Simulation summary

- FeTaO4 (space group Cmmm): r²SCAN+U net magnetization 0.00 Bohr magnetons per atom
- Sc2Pt2Sn (space group Immm): r²SCAN net magnetization 0.00 Bohr magnetons per atom
- Fe2MnS4 (space group Imma, #74): r²SCAN net magnetization 0.65 Bohr magnetons per atom
- Sn4AuCs5 (space group P-1, #2): r²SCAN net magnetization 0.00 Bohr magnetons per atom
- LaAsO3 (space group Pnma, #62): GGA-PBE net magnetization 0.00 Bohr magnetons per atom
- Ga4B3O9F3 (space group P2, #3): r²SCAN net magnetization 0.00 Bohr magnetons per atom
- Ni4YNaB4 (space group C2, #5): r²SCAN net magnetization 0.00 Bohr magnetons per atom
- Ir3In5Be4S16 (space group P21/c, #14): r²SCANh net magnetization 0.00 Bohr magnetons per atom
- Li6Mn2O5 (space group Immm): r²SCAN net magnetization 0.00 Bohr magnetons per atom
- BaBr6 (space group I4/mcm, #140): r²SCAN net magnetization 0.00 Bohr magnetons per atom
- LaTiO3Se (space group C2/m): GGA-PBE net magnetization 0.00 Bohr magnetons per atom
- Al3CuSc2 (space group Cmcm, #63): r²SCAN net magnetization 0.00 Bohr magnetons per atom
- CoPbK2O4 (space group C2, #5): r²SCAN net magnetization 0.00 Bohr magnetons per atom
- PbMg2Se3 (space group P-3m1): r²SCAN+rVV10 net magnetization 0.00 Bohr magnetons per atom
- SrZrF6 (strontium hexafluorozirconate) (space group Fm-3m, #225): r²SCAN net magnetization 0.00 Bohr magnetons per atom
- La3GeN (space group P4/mmm, #123): r²SCAN net magnetization 0.34 Bohr magnetons per atom